[rVV10] Sn2ZrF8 [C2/m], +2.4% biaxial strain in the (001) plane, other dimensions held (remark: without LO-TO splitting): highest zone-center phonon = 550 cm⁻¹
[r2SCAN meta-GGA] Mg3Zn3S2Te3Se [Cm, #8], uniaxially strained by +1% along [010] (remark: without LO-TO splitting): highest zone-center phonon = 327 cm⁻¹